Simulation summary

## BaAg2VS4 (space group I222), (010)-oriented surface, slab thickness = 10.5 Å
PET-OMat-S (machine-learned potential) results
E_surf: 0.19 J/m2

## hexagonal La2O3, (10-11)-oriented surface, slab thickness = 8.9 Å
DFT-PBEsol results
E_surf: 1.15 J/m2

## WMo2Ru5 (space group Fmm2), neutral Ru-on-Mo antisite, 32-atom cell
DFT-PBEsol results
near-Fermi-level density of states (DOS, window half-width ≈ 0.4 eV): 0.840 states/eV per atom

## Rb3LuF6 (space group C2/m), (010)-oriented surface, slab thickness = 6.6 Å
rev-vdW-DF2 results
E_vac − E_CBM: 1.92 eV

## La3Ag3In (space group P-1), (001) surface, 14.6 Å film
DFT (r2SCAN) results
WF: 3.05 eV

## Li2ReI6 (space group P-31m)
DFT (r2SCAN) results
remark: not the ground state; doubtful: it includes the strain energy of another functional's geometry
formation energy: -0.81 eV/atom

## In5Ga2P7 (space group R3m), Ru substituting for Ga (site 2 of 2), 1 in 6
DFT-PBEsol results
remark: doubtful: it relaxed to a cell whose proportions differ from the given one's by over 8%
total magnetic moment per cell: 1 Bohr magnetons
largest on-site spin moment: 0.360 Bohr magnetons

## Ru8PbB9 (space group Cc), pair in the middle configuration
MACE-MPA-0 (machine-learned potential) results
remark: doubtful: the cell, or its vacuum, may be too small for this result
E(pair) − E(isolated defects): 0.684 eV